DFT results

r²SCAN run on 4H-SiC, complex of a C antisite on the Si site and vanadium on the Si site, lowest-energy configuration for each charge state (remark: not checked against measurements) finished: defect relaxation volume in charge state +1 at EF = E_VBM = -7.6 Å³, Ω_rel for q = +1 with EF at the conduction-band minimum = -7.3 Å³, rate of change of the formation energy with equibiaxial tensile strain in (001), charge +1, Fermi level at the top of the valence band = 175 meV/%, formation energy change per unit tensile strain under [100] uniaxial stress, q = +1, EF at the valence band maximum = 70 meV/%
HSE run on alpha-Al2O3 in R-3c, rhombohedral, Si–Y complex (Si_Al–Y_Al), lowest-energy configuration for each charge state (remark: not checked against measurements) finished: defect relaxation volume in charge state -1 at EF = E_VBM = 23.6 Å³, Ω_rel for q = -1 with EF at the conduction-band minimum = 15.4 Å³, rate of change of the formation energy with equibiaxial tensile strain in (001), charge -1, Fermi level at the top of the valence band = -717 meV/%, formation energy change per unit tensile strain under [100] uniaxial stress, q = -1, EF at the valence band maximum = -251 meV/%
HSE run on monoclinic HfO2 in P21/c, In on Hf's site next to Ti on Hf's site, in its lowest form at each charge (remark: the pair may not be bound; not checked against measurements) finished: defect relaxation volume in charge state -2 at EF = E_VBM = 2.7 Å³, Ω_rel for q = -2 with EF at the conduction-band minimum = 2.6 Å³
DD-r2SCAN run on monoclinic ZrO2, Ca–Nb complex (Ca_Zr–Nb_Zr), lowest-energy configuration for each charge state (remark: the pair may not be bound; not checked against measurements) finished: defect relaxation volume in charge state -3 at EF = E_VBM = 12.7 Å³, Ω_rel for q = -3 with EF at the conduction-band minimum = 11.8 Å³